Computed values

## Na<sub>2</sub>IrH<sub>5</sub> in Pnma
r2SCAN results
formation energy: -0.4 eV/atom

## ordered Zr<sub>0.25</sub>Ti<sub>0.75</sub>Au in P4mm
r2SCAN results
formation energy: -0.5 eV/atom